Calculated properties

orthorhombic Na2CdHfSe2Te2 (Fmm2, no. 42) / HSE06 / density 4.487 g/cm³ / mean distance to the nearest neighbour 2.689 Å / lattice constant a 8.666 Å / lattice constant b 9.067 Å / lattice constant c 14.13 Å / mean distance from the Na site to its 4 nearest neighbours 2.983 Å
AgAsN2 (I-42d) / r²SCAN / density 6.837 g/cm³ / mean distance to the nearest neighbour 1.942 Å / lattice constant a 5.073 Å / lattice constant c 7.959 Å / mean distance from As to its 4 nearest neighbours 1.799 Å
half-Heusler TiIrSb / r²SCAN / density 10.39 g/cm³ / mean distance to the nearest neighbour 2.658 Å / lattice constant a 6.139 Å / mean distance from the Sb site to its 4 nearest neighbours 2.658 Å
cubic PbTiF6 (Fm-3m, no. 225), ε_[001] = +3%, uniaxial / r²SCAN / density 3.701 g/cm³ / mean distance to the nearest neighbour 1.947 Å / shortest distance from F to its first shell of neighbours 1.875 Å / longest distance from F to its first shell of neighbours 1.883 Å / mean transverse strain -0.278 %
Ca2AgZn (P4/mmm) / r²SCAN / density 4.256 g/cm³ / mean distance to the nearest neighbour 3.178 Å / lattice constant a 5.203 Å / lattice constant c 3.651 Å / mean distance from the Zn site to its 8 nearest neighbours 3.178 Å
hexagonal ZrTaB4 (P6/mmm, no. 191), superlattice period 1 + 1 / r²SCAN / density 9.047 g/cm³ / mean distance to the nearest neighbour 2.032 Å / lattice constant a 3.125 Å / lattice constant c 6.845 Å / mean distance from Zr to its 12 nearest neighbours 2.534 Å / mean distance from Ta to its 12 nearest neighbours 2.440 Å
monoclinic InGaPBi (Cc, no. 9) / r²SCAN / density 6.246 g/cm³ / mean distance to the nearest neighbour 2.524 Å / lattice constant a 8.676 Å / lattice constant b 8.674 Å / lattice constant c 7.340 Å / β of the conventional cell 125.2 °
KAl2F7 (Cmmm) / r²SCAN / density 3.370 g/cm³ / mean distance to the nearest neighbour 1.912 Å / lattice constant a 5.935 Å / lattice constant b 10.40 Å / lattice constant c 3.608 Å / mean distance from the Al site to its 7 nearest neighbours 1.914 Å